At the DFT-r2SCAN level, Ta_La in rhombohedral lanthanum aluminum oxide shows a distance from the Ta atom to its nearest neighbour, O (charge -1) of 2.11 Å and a displacement of the Ta atom from the lattice site (charge -1) of 0.89 Å.